Calculated properties

compound, symmetry, theory, atomic volume [Å3/atom]
Ti5Rh3, "Im-3m, no. 229", DFT (LDA), 14.2